Computed values

HCO adsorbed on Rh(111) precovered with 6.0 CO per nm² (1.01 nm² cell) was studied in rev-vdW-DF2, where its shortest C–Rh bond length between adsorbate and surface equals 2.13 angstrom, its shortest O–Rh bond length between adsorbate and surface equals 2.08 angstrom, its length of the C–H bond in the adsorbed state equals 1.11 angstrom and its length of the C–O bond in the adsorbed state equals 1.28 angstrom.

Within rev-vdW-DF2, adsorbed CH3CHO on Al/Rh-terminated RhAl(110) is found to have a shortest C–Rh bond length between adsorbate and surface of 2.16 angstrom, a shortest O–Al bond length between adsorbate and surface of 1.84 angstrom, a shortest O–Rh bond length between adsorbate and surface of 2.34 angstrom, a longest C-H bond length in the adsorbate of 1.11 angstrom, a length of the C–C bond in the adsorbed state of 1.51 angstrom and a length of the C–O bond in the adsorbed state of 1.41 angstrom.